With MS-B86bl, we obtain for a (11-20) film of MnFe2Co (about 7 Å thick, with Re for the outermost Mn) (remark: doubtful) an average DOS within approximately ±0.2 eV of the Fermi level of 0.942 states/eV per atom, a spin polarization near the Fermi level of -5.08 % and a largest local spin magnetic moment μ_spin of 2.729 Bohr magnetons.

Calculations on substitutional zinc on the nickel site in CdI2-type nickel dioxide (11.1% Zn substitution) with r²SCAN+rVV10 yield a theoretical width of the largest electronic gap close to EF of 0.586 eV and a theoretical energy of the lowest unoccupied state relative to the highest occupied state of 0.377 eV.

With DFT-LDA, we obtain for a (100)-oriented surface of AsCaHMn [P4/nmm] (t_film = 7.6 Å) an average DOS within approximately ±0.2 eV of the Fermi level of 0.574 states/eV per atom, a spin polarization near the Fermi level of -32.45 % and a largest local spin magnetic moment μ_spin of 3.244 Bohr magnetons.

With BEEF-vdW, we obtain for a neutral Se vacancy (site 1 of 5) in ZrPt3Se5Te3 [P3m1] (36-atom cell) an average DOS within approximately ±0.4 eV of the Fermi level of 0.371 states/eV per atom.

Calculations on HfZrO4 [Pmn21] with r²SCAN+rVV10 (remark: doubtful: it includes the strain energy of another functional's geometry) yield an energy of mixing ΔE_mix (reference states: HfO₂ and ZrO₂, both in space group Pnma) of 1.344 meV atom⁻¹.

With HSE06 hybrid DFT, we obtain for S₅TeZn₆ [C2] a lattice parameter along the a axis of 12.39 Å, a lattice parameter b of 5.542 Å, a lattice parameter c of 7.846 Å, a density of 4.419 g/cm3, a ⟨dNN⟩ of 2.374 Å and a β (conventional cell) of 108.4 deg.

Calculations on CoIr [I4₁/amd] with BEEF-vdW yield an average DOS within approximately ±0.4 eV of the Fermi level of 1.270 states/eV per atom, a spin polarization near the Fermi level of -15.78 % and a largest local spin magnetic moment μ_spin of 0.979 Bohr magnetons.

With HSE06 hybrid DFT, we obtain for a neutral calcium-site vacancy (site 2 of 2) in Ca₄H₁₄Mg₃ [P31m] (63-atom supercell, referenced to the pure elements) (remark: doubtful: it includes the strain energy of another functional's geometry) a defect formation energy of 7.78 eV.

With TPSS, we obtain for dipotassium disulfide [P-62m] an electron effective mass of 0.52 m0.

Calculations on substitutional silver on the titanium site in ilmenite-type zinc metatitanate (1-in-8 replacement) with r²SCAN+rVV10 yield a ΔE_sub of 11.57 eV.

With r²SCAN+SOC, we obtain for Ga₅PbPdRu₅ [C2] (near pair) an average DOS within approximately ±0.4 eV of the Fermi level of 0.447 states/eV per atom.

With r2SCAN meta-GGA, we obtain for the (110) surface of Ti2NbSn [Ama2] (8.5 Å film) a surface energy σ of 1.79 J/m2.

With HSEsol, we obtain for a (110)-oriented surface of M-yttrium tantalate [C2/c] (t_film = 14.2 Å) an E_vac − E_CBM of 0.96 eV.

With DFT-LDA, we obtain for neutral silver on the calcium site in Ag₃As₂Ca₃Sb [P31m] (27-atom supercell, referenced to the pure elements) (remark: doubtful: it includes the strain energy of another functional's geometry) a defect formation energy of 3.29 eV.

Calculations on substitutional lead on the aluminum site in AlNY₃ [Pm-3m] (1-in-7 replacement) with r2SCAN meta-GGA yield a lattice parameter along the a axis of 4.774 Å, an average distance from the dopant site to its 12 nearest neighbors of 3.412 Å and a relative change in volume per atom of 0.303 %.

Calculations on substitutional silver on the zinc site in Cu₆PdZn [P-6m2] (1-in-6 replacement) with HSE06 hybrid DFT yield a ΔE_sub of 0.47 eV.